The initial uptake of MoCl5 after the inhibitor aniline (100 Pa; a full layer wherever it stays) on clean ruthenium (0001) versus OH-terminated amorphous SiO2 (4.1 OH/nm²) (precursor at 10 Pa) was studied in transition-state theory on rev-vdW-DF2//r2SCAN+rVV10 (no better than guessing on published processes) (remark: this method missed its lab check on sticking probabilities; first steps on ideal surfaces, not a film's selectivity; one patch of a glass that a learned potential made; the slab has a lower form; this approach missed its lab check on selectivity; uptake on Ru(0001) may be too high; uptake on SiO2 may be too low), where its log10 of the uptake rate ratio of Ru(0001) to SiO2 at 250 °C equals 2.0, its log10 of the uptake rate ratio of Ru(0001) to SiO2 at 400 °C equals 2.5 and its log10 of the uptake rate ratio of Ru(0001) to SiO2 at 550 °C equals 2.8.